Relaxed structures from a DFT study of a free-standing (100) film of 5 cation layers cut from non-polar orthorhombic (Pbcn) ZrO2; indexed on a 5.0 × 5.6 × 5.2 Å cell, bare

They can include metastable forms, forms that only their symmetry keeps from distorting, and reference structures, such as a clean host or a free molecule. Many lattices were held, and may come from another functional. Learned potentials proposed many of the starting structures, and made any amorphous part.

A film (20 O and 10 Zr atoms), relaxed in r2SCAN+rVV10:
30
Lattice="5.183 0 0 0 5.615 0 0 0 26.4" pbc="T T F"
O 1.598 0.409 7.004
O 4.19 3.217 7.004
Zr 2.825 1.776 7.742
Zr 0.234 4.584 7.742
O 4.299 0.556 8.443
O 1.708 3.363 8.443
O 2.315 1.315 9.759
O 4.906 4.123 9.759
Zr 3.739 0.069 10.488
Zr 1.148 2.877 10.488
O 5.173 1.301 11.236
O 2.582 4.108 11.236
O 3.01 0.703 12.453
O 0.419 3.511 12.453
Zr 4.513 1.939 13.206
Zr 1.921 4.747 13.206
O 0.413 0.358 13.954
O 3.004 3.166 13.954
O 0.009 2.568 15.175
O 2.601 5.375 15.175
Zr 1.103 0.993 15.917
Zr 3.695 3.8 15.917
O 2.603 2.227 16.639
O 0.011 5.034 16.639
O 0.585 1.48 17.957
O 3.176 4.287 17.957
Zr 2.073 2.685 18.653
Zr 4.664 5.493 18.653
O 3.295 1.322 19.396
O 0.704 4.13 19.396

A film (20 O and 10 Zr atoms), relaxed in r2SCAN+rVV10:
30
Lattice="5.183 0 0 0 5.615 0 0 0 26.4" pbc="T T F"
O 3.443 2.58 7.008
O 0.851 5.388 7.008
Zr 2.221 1.217 7.751
Zr 4.812 4.025 7.751
O 0.733 2.422 8.45
O 3.325 5.23 8.449
O 2.756 1.68 9.764
O 0.165 4.488 9.764
Zr 3.849 0.107 10.487
Zr 1.257 2.915 10.487
O 0.165 1.34 11.23
O 2.756 4.147 11.23
O 3.162 0.739 12.45
O 0.571 3.547 12.45
Zr 4.673 1.967 13.2
Zr 2.081 4.774 13.2
O 0.572 0.387 13.95
O 3.163 3.194 13.95
O 0.171 2.597 15.168
O 2.762 5.405 15.168
Zr 1.265 1.023 15.911
Zr 3.856 3.83 15.911
O 2.766 2.254 16.632
O 0.175 5.061 16.632
O 0.754 1.501 17.954
O 3.346 4.308 17.954
Zr 2.244 2.704 18.649
Zr 4.835 5.512 18.649
O 3.466 1.34 19.392
O 0.874 4.148 19.392
